ordered Mg0.5Cd0.25Zn0.25Se in #156
functional: PBEsol+D3(BJ)
CBM effective mass: 0.13 m_0

ordered SrBr1.75Cl0.25 in #215
functional: PBEsol+D3(BJ)
CBM effective mass: 0.31 m_0

ordered Zr0.5Ti0.5Te2 in #10, at 1.5 GPa
functional: rVV10
min. optical phonon freq. at Γ (imag. as negative): 75.06 cm^-1

cobalt platinum silicide (CoPtSi4) in #123, at 9 GPa
functional: HISS+SOC
D(E) averaged from about 0.2 eV below to about 0.2 eV above EF: 0.183 states/eV per atom

intermetallic Ta3Pd2 in #139
functional: PBEsol
average volume per atom: 16.4 Å³/atom

HfZn2 in P6/mmm
functional: r2SCAN
ΔEf: -0.27 eV atom⁻¹

AgCu2VSe4 in P-42m
functional: PET-OMAD-S (machine-learned potential)
elastic constant C44: 10.91 GPa
ν (Hill average): 0.286
longitudinal wave velocity of the polycrystalline aggregate: 3.147 km/s
transverse elastic wave velocity in the polycrystal: 1.723 km/s
Debye temperature from elastic constants: 201.3 K

Br2I4IrLiRb2 in #12
functional: r2SCAN
⟨ε∞⟩: 3.740
mean long-wavelength refractive index: 1.934

yttrium silver selenide (YAgSe2) in #5
functional: PBEsol
hole effective mass (harmonic mean over directions): 0.477 m_0
polycrystalline shear modulus in the Voigt-Reuss-Hill approximation: 20.62 GPa
VRH-averaged elastic modulus E: 55.55 GPa
ν (Hill average): 0.347
longitudinal wave velocity of the polycrystalline aggregate: 3.769 km/s

intermetallic LuPb in #63
functional: PET-MAD-S 1.6 (machine-learned potential)
ΔEf: -0.46 eV atom⁻¹

intermetallic Ta3Mn in #65, on the lattice of W3Mn
functional: HSE06
min. optical phonon freq. at Γ (imag. as negative): 81.20 cm^-1

GaO4P in #20
functional: r2SCAN
remark: without LO-TO splitting
highest-frequency Γ mode without LO–TO splitting: 1182 cm^-1

scandium indium aluminum nitride (Sc3In3AlN7) in #160
functional: PBEsol
CBM effective mass: 0.60 m_0

gallium tin oxide (Ga4SnO8) in #12
functional: r2SCAN
ΔEf: -2.03 eV atom⁻¹

intermetallic Au3InSnBi in #146
functional: optB88-vdW
calculated band gap: 0.00 eV

MgHgS2 in P3m1, +1.5% uniaxial strain along [1-100]
functional: PBEsol
calculated direct band gap: 0.516 eV